Calculated properties

Compound & Symmetry & Case & Theory & Remark & Result \\
\hline
MgCd3Se4 & P3m1 & Sb substituting for Se (site 1 of 4), 1 in 16 & DFT-LDA & doubtful: the moment doesn't fit the electron count, so bands are partly filled on this k-mesh & calculated ε(lowest unoccupied) − ε(highest occupied) 0.000 eV \\
Sr$_{2}$AlGeAs & No. 11 & (100) facet, d$_{slab}$ = 14.6 Å & HSE & - & specific surface energy 0.33 J m-2 \\
MgCd2S3 & P3m1 & neutral S vacancy (next to 4 Cd), 24-atom cell, from the pure elements & GGA-PBEsol & - & defect formation enthalpy ΔH$_{f}$ 2.76 eV \\
scheelite LuVO$_{4}$ & - & C-on-O substitution (C$_{O}$), 1/16 substitution & WC & doubtful: differences from other cells or methods may come from unequal k-meshes, smearings or other settings & max. atomic spin moment m$_{s}$ 1.024 μB \\
SrBe$_{2}$N$_{2}$ & No. 140 & (101) facet, d$_{slab}$ = 8.9 Å & HSE & - & nearest-neighbor distance averaged over all atoms 1.776 angstrom; film thickness (nucleus to nucleus) 7.256 angstrom; shortest nearest-neighbor distance 1.482 angstrom \\
YNi3Zn2 & Cmmm & neutral O interstitial, 36-atom cell & rVV10+U & - & density of states within about 0.4 eV of the Fermi energy 0.531 states/eV per atom \\
CaIn2SnBi2 & Pmc21 & - & optB88-vdW & - & density of states within about 0.4 eV of the Fermi energy 0.436 states/eV per atom \\
CaLaBi6 & P4/mmm & As substituting for Bi (next to 8 Bi and 4 Ca), 1 in 24 & PET-OMat-S (machine-learned potential) & - & substitution energy E$_{sub}$ 0.16 eV \\
Sr$_{2}$Pd$_{3}$ZnSi$_{4}$ & No. 21 & - & r²SCAN & - & length of lattice vector a 6.033 angstrom; lattice parameter b 6.038 angstrom; unit-cell edge length c 10.18 angstrom \\
Ni$_{10}$PbSiAs$_{2}$ & No. 139 & - & HSEsol & - & calculated electronic band gap 0.00 eV \\
ZrTa3Pt2Ge4 & Cm & - & r²SCAN & - & compression modulus 181 GPa \\
CaZrV$_{2}$O$_{8}$ & No. 119 & (100) facet, d$_{slab}$ = 3.5 Å & HSE & - & CBM depth below vacuum 3.73 eV \\
Co7Ag5Cu2 & P3m1 & Ni substituting for Co (site 1 of 7), 14.3% Ni & optB86b-vdW & - & density of states within about 0.4 eV of the Fermi energy 0.813 states/eV per atom; spin polarisation of the electronic states near the Fermi level -58.82 %; net μ$_{spin}$ per cell 10.72 μB; max. atomic spin moment m$_{s}$ 1.733 μB \\
K$_{2}$LaO$_{6}$At & No. 225 & - & TASK & doubtful & directionally averaged hole effective mass (harmonic mean) 2.425 m0 \\
RbGeBr$_{2}$I & No. 11 & neutral I on the Ge site (IGe), cell size N$_{atoms}$ = 30 & r²SCAN & - & net μ$_{spin}$ per cell 1 μB; max. atomic spin moment m$_{s}$ 0.203 μB \\
Mg$_{3}$RhPt$_{2}$ & No. 164 & - & SevenNet-0 (machine-learned potential) & without LO-TO splitting & highest phonon wavenumber at q = 0 (without LO–TO splitting) 284 cm-1 \\